Calculated properties

aqueous [Te(HPO4)(OH)5]⁻, octahedral, singlet, ligand bound by 1 phosphoryl O, protonated at phosphoryl O; ligand, in any protonation state: phosphate by ωB97M-V/SMD//B3LYP-D4 with no outer waters → Te IAO atomic charge 2.82 e, HPO<sub>4</sub> ligand group charge from intrinsic atomic orbital analysis -1.46 e, average IAO charge per hydroxide ligand -0.47 e, most positive IAO partial charge among the hydrogen atoms 0.418 e